Simulation summary

Calculations on a (110)-oriented surface of YSO (Cmce, No. 64) (10.2 Å film) with HSE06 hybrid DFT yield an ionisation energy of 4.7 eV.

With HSE06+D3, we obtain for a 2D sheet of CaOCl (C2/m, No. 12) (3 layers) an ionisation energy of 8.4 eV.

Calculations on a (001)-oriented surface of ullmannite-type IrSbS (12.1 Å film) with TASK yield an ionisation energy of 4.9 eV.

With r2SCAN meta-GGA, we obtain for a (11-20)-oriented surface of LiLuTe2 (R-3m, No. 166) (6.3 Å film) an ionisation energy of 4.6 eV.

With r²SCAN+rVV10, we obtain for a 2D sheet of P2WO8 (P-3m1, No. 164) (1 layer) an ionisation energy of 10.1 eV.

Calculations on a (110)-oriented surface of HgS (P42/mnm, No. 136) (12.7 Å film) with HSE06 hybrid DFT yield an ionisation energy of 6.2 eV. As measured, HgS (phase not stated) has an ionisation energy of 5.9 eV (photoelectric threshold).

Calculations on Te substituting for Se (Te_Se) in a sheet of Ni2SeS3 (1 in 6) with GAM (remark: doubtful) yield an ionisation energy of 5.2 eV.

With r²SCAN+rVV10, we obtain for a 2D sheet of HfSn2PtSe8 (Cm, No. 8) (1 layer) an ionisation energy of 6.0 eV.

With optB86b-vdW, we obtain for a (010)-oriented surface of MgHg2S3 (Imm2, No. 44) (18.4 Å film) an ionisation energy of 6.1 eV.

Calculations on a (100)-oriented surface of AgZn2AlSe4 (I-42m, No. 121) (11.5 Å film) with vdW-DF-cx yield an ionisation energy of 5.5 eV.

With LAK, we obtain for a 2D sheet of HfTeSe4 (P2/m, No. 10) (3 layers) an ionisation energy of 5.6 eV.

With r²SCAN+D3(BJ), we obtain for a sheet of In2TeSe (P63mc) (2 layers) (remark: doubtful) an ionisation energy of 5.8 eV.

With HSE06 hybrid DFT, we obtain for a (0001)-oriented surface of trigonal Na3InCl6 (6.2 Å film) an ionisation energy of 7.8 eV.

Calculations on a (110)-oriented surface of Ag2GeSiS4 (Pmn21, No. 31) (10.3 Å film) with DFT-LDA yield an ionisation energy of 5.7 eV.

Calculations on a (11-20)-oriented surface of RaO (P63/mmc, No. 194) (3.9 Å film) with GGA-PBEsol yield an ionisation energy of 2.3 eV.

Calculations on the (001) surface of InNbO4 (P2/c) (10.3 Å film) with optB86b-vdW yield an ionisation energy of 6.9 eV.